- amorphous SiO2 with 4.1 OH per nm², band of the O-H stretch of weakly hydrogen-bonded OH bonded to Si (one mode per cell) at the reacting site before the step O-H* + O-MoCl4* → (O)2MoCl3* + HCl (earlier: MoCl5 binds at O-H and loses Cl as HCl), 1.5 nm² cell: r2SCAN+rVV10 (remark: such values missed their lab check in r2SCAN+rVV10; one small patch, and a learned potential made the glass; rough for a hydrogen-bonded group) anharmonic wavenumber (Morse estimate) 3547 cm-1